Computed values

DFT-PBEsol predicts that Ba2Bi2O5 (P4/mmm) has a lowest optical phonon frequency at Γ (imaginary shown as negative) of -50.16 cm^-1.
DFT-r2SCAN predicts that Mg3Zn2Se5 (I-4m2) (+1% uniaxial strain along [110]) has a lowest optical phonon frequency at Γ (imaginary shown as negative) of 50.80 cm^-1, an average electronic part of the relative permittivity of 4.999 and a directionally averaged long-wavelength refractive index of 2.236.
DFT-r2SCAN predicts that NbZn$_{2}$ (Immm, no. 71) (in the unit cell of NbPd$_{2}$) has a lowest optical phonon frequency at Γ (imaginary shown as negative) of 104.2 cm^-1.
DFT-PBEsol predicts that CaHfGeO$_{5}$ (C2/c, no. 15) has a lowest optical phonon frequency at Γ (imaginary shown as negative) of -27.91 cm^-1, an average electronic part of the relative permittivity of 3.843 and a directionally averaged long-wavelength refractive index of 1.960.
PET-OMat-S (machine-learned potential) gives CsNaZn2P2 (P-3m1) a lowest optical phonon frequency at Γ (imaginary shown as negative) of 49.57 cm^-1, an average lattice thermal conductivity at 300 K of 2.373 W/mK, a κ$_{L}$ perpendicular to c at 300 K of 3.250 W/mK, a lattice thermal conductivity κ$_{L}$ along c at 300 K of 0.617 W/mK and a Tr(κ$_{L}$)/3 at 300 K with zero isotopic mass variance of 2.417 W/mK.
DFT-r2SCAN gives Pd2In3 (P-3m1) (-2.4% biaxial strain in the (0001) plane) a lowest optical phonon frequency at Γ (imaginary shown as negative) of 97.53 cm^-1.
DFT-PBEsol predicts that MoTi$_{5}$N$_{6}$ (P4/mmm, no. 123) has a lowest optical phonon frequency at Γ (imaginary shown as negative) of 86.58 cm^-1.
DFT-HSE06 predicts that ZrPtAl (P6$_{3}$/mmc, no. 194) has a lowest optical phonon frequency at Γ (imaginary shown as negative) of 47.71 cm^-1.